First-principles data

| compound | system | method | charge on the Sb atom from Hirshfeld population analysis (HPA) [e] | Hirshfeld charge q of the least positively charged methyl ligand [e] | maximum Hirshfeld charge on a single methyl ligand [e] | Hirshfeld charge on the tert-butylamido ligand [e] | Hirshfeld spin population ρ_spin(Sb) | min. Hirshfeld spin on one Me ligand |
|---|---|---|---|---|---|---|---|---|
| gaseous SbMe2(NHtBu)⁺ | doublet, cation of: (tert-butylamido)dimethylantimony | ωB97X-D3(BJ) | 0.59 | 0.06 | 0.08 | 0.28 | 0.37 | 0.06 |